When bilayer Ta3TeI7 is calculated with r2SCAN+rVV10 (remark: this method failed a lab check: normal stiffness), the interfacial normal stiffness is 46.3 GPa/nm.
We ran r2SCAN+rVV10 on bilayer Ta3SBr7 (remark: this method failed a lab check: normal stiffness) and found that its interfacial normal stiffness is 53.4 GPa/nm.
We ran r2SCAN+rVV10 on bilayer hBN and found that its interfacial normal stiffness is 100.8 GPa/nm, its in-plane interlayer spring constant per unit area (k_∥) is 15.9 GPa/nm and its interlayer gap between outermost atomic planes is 3.301 Å.
When a stack of two Na₂Hf(OH)₆ monolayers is calculated with r2SCAN+rVV10 (remark: this method failed a lab check: normal stiffness), the interfacial normal stiffness is 150.4 GPa/nm.
When a stack of two SnS₂ monolayers is calculated with r2SCAN+rVV10, the interfacial normal stiffness is 44.3 GPa/nm, the in-plane interlayer spring constant per unit area (k_∥) is 15.6 GPa/nm and the interlayer gap between outermost atomic planes is 3.055 Å.
When a stack of two PbF₄ monolayers is calculated with r2SCAN+rVV10 (remark: this method failed a lab check: normal stiffness), the interfacial normal stiffness is 108.5 GPa/nm.
We ran r2SCAN+rVV10 on bilayer Cd(OH)2 (remark: this method failed a lab check: normal stiffness) and found that its interfacial normal stiffness is 134.9 GPa/nm.
When a stack of two Re₃Se₄Cl monolayers is calculated with r2SCAN+rVV10 (remark: this method failed a lab check: normal stiffness), the interfacial normal stiffness is 50.0 GPa/nm.
We ran r2SCAN+rVV10 on bilayer NbS2 and found that its interfacial normal stiffness is 76.7 GPa/nm, its in-plane interlayer spring constant per unit area (k_∥) is 24.5 GPa/nm and its interlayer gap between outermost atomic planes is 2.921 Å.
We ran r2SCAN+rVV10 on a stack of two MgCu₃Cl₂(OH)₆ monolayers (remark: this method failed a lab check: normal stiffness) and found that its interfacial normal stiffness is 144.6 GPa/nm.
We ran r2SCAN+rVV10 on a stack of two InTe monolayers and found that its interfacial normal stiffness is 32.2 GPa/nm, its in-plane interlayer spring constant per unit area (k_∥) is 11.2 GPa/nm and its interlayer gap between outermost atomic planes is 3.365 Å.
We ran r2SCAN+rVV10 on a stack of two CrAsS₄ monolayers and found that its interfacial normal stiffness is 51.0 GPa/nm, its in-plane interlayer spring constant per unit area (k_∥) is 16.9 GPa/nm and its interlayer gap between outermost atomic planes is 2.516 Å.
When a stack of two CoNiS₄ monolayers is calculated with r2SCAN+rVV10, the interfacial normal stiffness is 239.3 GPa/nm, the in-plane interlayer spring constant per unit area (k_∥) is 50.5 GPa/nm and the interlayer gap between outermost atomic planes is 2.221 Å.
We ran r2SCAN+rVV10 on a stack of two La₂PI₂ monolayers (remark: this method failed a lab check: normal stiffness) and found that its interfacial normal stiffness is 33.9 GPa/nm.
When a stack of two SnBi₂Te₄ monolayers is calculated with r2SCAN+rVV10, the interfacial normal stiffness is 30.1 GPa/nm, the in-plane interlayer spring constant per unit area (k_∥) is 17.1 GPa/nm and the interlayer gap between outermost atomic planes is 2.944 Å.
We ran r2SCAN+rVV10 on a stack of two As₂SO₆ monolayers (remark: this method failed a lab check: normal stiffness) and found that its interfacial normal stiffness is 83.6 GPa/nm.